Computed values

DFT-PBE run on TiSiC2 (space group R3m) finished: crystallographic density D_x = 3.294 g/cm^3, avg. NN distance r_NN = 1.758 Å, lattice parameter a = 3.160 Å, lattice constant c = 17.48 Å, mean distance between the titanium site and the 3 closest atoms = 2.021 Å
DFT-PBE run on PdNiSi (space group F-43m) finished: crystallographic density D_x = 7.316 g/cm^3, avg. NN distance r_NN = 2.424 Å, lattice parameter a = 5.598 Å, mean distance between the palladium site and the 4 closest atoms = 2.424 Å